Simulation summary

rev-vdW-DF2 run on bare Rh(111), ordered monolayer of the carboxylic acid C12H24O2 (R-COOH → RCOO* + ½ H2, R = undecyl), 4.6 molecules per nm², 2 per cell (remark: this kind of calculation missed its lab check; such tilts were far too large) finished: mean polar angle of the tail axes w.r.t. the surface normal = 36 °
r2SCAN run on GaAs in No. 216, Sn_Ga substitutional defect at a 30° Shockley partial with As core, Burgers vector 1/6⟨112⟩, line along ⟨110⟩, glide plane (111), core structure: glide set, with its core atoms paired along the line, one defect per 16.0 Å of line (remark: this method missed its lab check in Si; the core shifts or is rebuilt, so it depends on the defects' spacing; includes the potential of a charged line, which depends on the cell) finished: defect–dislocation interaction energy, attraction counted as positive, Fermi energy 0.1 eV above the valence band edge = -0.01 eV, defect–dislocation interaction energy, attraction counted as positive, Fermi energy 0.65 eV above the valence band edge = 0.49 eV
transition-state theory on rev-vdW-DF2//r²SCAN+rVV10 run on clean (110) facet of GaSb, etch step *GaF + HF(g) → *GaF-F + H (on 1 Sb), where F is shared with Ga (HF splitting its H-F bond; once the site has reacted with 1 HF), A_cell = 1.58 nm² (remark: not checked against measurements) finished: log10(r/s⁻¹) for barrier crossing per vacant site from the gas at 1 Torr and 250 °C = 3.5, log10(r/s⁻¹) for barrier crossing per vacant site from the gas at 1 Torr and 600 °C = 3.2, log10 of the forward rate constant (s⁻¹) at 25 °C, starting from the adsorbed reactant = 2.5, log10 of the forward rate constant (s⁻¹) at 250 °C, starting from the adsorbed reactant = 6.9, log10 of the forward rate constant (s⁻¹) at 600 °C, starting from the adsorbed reactant = 9.4
HSE06-D3(BJ)//r²SCAN+rVV10 with a CCSD(T) cluster correction run on mono-H-terminated Ge(111), one H per top-layer Ge, etch step (*Ge)SiH3 + H(g) → *Ge• + SiH4(g) (H• breaking the last Si-Ge back bond, from the Si side), 1.25 nm² slab cell (remark: this method missed its lab check on barriers; no saddle was found; semilocal DFT tends to lower or remove radicals' barriers) finished: overall barrier including desorption (largest rise from any state to a later one) = 0.22 eV